DFT results

| Compound | Functional | Mean Bader atomic volume of hafnium [Å³] | Mean Bader atomic volume of cobalt [Å³] | Mean Bader atomic volume of antimony [Å³] |
|---|---|---|---|---|
| half-Heusler HfCoSb | DFT-r2SCAN | 14.5 | 15.6 | 24.7 |